Computed values

The (10-10) surface of trigonal Au6Ca2Sb [No. 164] (5.5 Å film) was studied in HISS, where its work function equals 3.90 eV.
The V_Y⁰ defect (site 2 of 2) in tetragonal Y8Si5As [No. 82] (28-atom cell, from the pure elements) was studied in r2SCAN, where its ΔE_f equals 2.86 eV.
Within AM05, a neutral Sr vacancy (4-fold site) in Sr3Ta2O8 [R-3m] (52-atom cell, from the pure elements) (remark: doubtful: it includes the strain energy of another functional's geometry) is found to have a ΔE_f of 8.66 eV.
The (11-20) surface of HgZn2S3 [P3m1] (5.8 Å film) was studied in HISS, where its computed direct band gap equals 3.198 eV.
trigonal Zn4Cd2S5Te [No. 143] was studied in r2SCAN, where its average volume per atom equals 22.7 Å^3/atom.
The (001) surface of Nb2Sn [I4/mmm] (18.1 Å film) was studied in LDA, where its work function equals 4.01 eV.
The (10-10) surface of trigonal AgPt8 [No. 162] (8.3 Å film) was studied in r2SCAN+rVV10, where its work function equals 5.38 eV.
Within r2SCAN+rVV10, the (101) surface of tetragonal GeSi2 [No. 141] (15.2 Å film, hydrogen-capped) is found to have a computed band gap E_g of 1.04 eV.
Within PBEsol, tetragonal Ga2CuLaMg [No. 119] is found to have a bulk modulus B of 74 GPa.
Within PBEsol, trigonal CuNi2Co2 [No. 164] is found to have a net spin moment of 0.86 μ_B/atom.
Within PBEsol, rhombohedral YSiO [No. 166] is found to have a C13 of 58.75 GPa, a C33 of 193.7 GPa, a C44 of 74.35 GPa, a VRH Poisson's ratio of 0.246, a longitudinal sound speed in the polycrystalline material of 6.855 km s⁻¹ and a transverse wave speed c_T in a polycrystalline solid of 3.976 km s⁻¹.
tetragonal Al2GaInSb4 [No. 111] was studied in PBEsol, where its density of states within about 0.4 eV of the Fermi energy equals 0.404 states/eV per atom.
hexagonal CsH [No. 194] was studied in HSE06, where its computed widest band gap in the vicinity of the Fermi level equals 3.095 eV and its computed HOMO-LUMO gap equals 3.095 eV. When CsH (Fm-3m) is measured, the band gap is 4.4 eV (at zero pressure).
Within HSE06, rhombohedral K3Cs3TeS2Se3 [No. 146] is found to have an electron effective mass m* of 0.43 m0.
Within r2SCAN, a neutral Bi vacancy (next to 8 Bi and 4 La) in CaLaBi6 [P4/mmm] (32-atom cell, from the pure elements) (remark: doubtful) is found to have a ΔE_f of 0.40 eV.
The S_Hg⁰ defect (site 1 of 2) in trigonal Zn4Hg2S5Se [No. 156] (36-atom cell, from the pure elements) was studied in PBEsol, where its ΔE_f equals 1.82 eV.
The V_Sr⁰ defect in hexagonal In2Pd4CaSr [No. 187] (32-atom cell, from the pure elements) was studied in SevenNet-l3i5 (machine-learned potential), where its ΔE_f equals 2.67 eV.
Within PBEsol, the Ti_Sc defect in cubic Zr3ScO [No. 221] (1 in 8) is found to have a substitution energy E_sub of 0.04 eV.
The O_i⁰ defect in trigonal V6Ge2P [No. 157] (27-atom cell) was studied in HISS, where its density of states within about 0.4 eV of the Fermi energy equals 0.465 states/eV per atom.
The Na_Ti defect in delta′-Ti2N [No. 141] (1 in 20) was studied in HSE06 (remark: doubtful: it includes the strain energy of another functional's geometry), where its substitution energy E_sub equals 3.71 eV.
The Hg_Te⁰ defect (3-fold site) in monoclinic HgCd2Te3 [No. 5] (24-atom cell, from the pure elements) was studied in LDA (remark: doubtful: it includes the strain energy of another functional's geometry), where its ΔE_f equals 1.42 eV.
The (110) surface of tetragonal VWO4 [No. 109] (4.7 Å film) was studied in PBEsol, where its electron affinity χ equals 5.15 eV.
Within r2SCAN, orthorhombic Sn4Pb2TeSSe4 [No. 65] is found to have an average volume per atom of 28.6 Å^3/atom.
The S_Te⁰ defect in a sheet of Bi2STeI2 (36-atom cell) was studied in HSE06, where its vertical distance between the top and bottom atoms equals 3.955 Å, its average nearest-neighbor outward relaxation at the defect site equals -0.018 Å and its max. displacement of host atoms equals 0.089 Å.